r2SCAN, intrinsic part, bands filled at 300 K predicts that Cr2AlC MAX phase (space group P63/mmc) has a r2SCAN SHC of -68 ħ/e S/cm and a r2SCAN spin Hall conductivity with spin polarization parallel to the spin current of 22 ħ/e S/cm.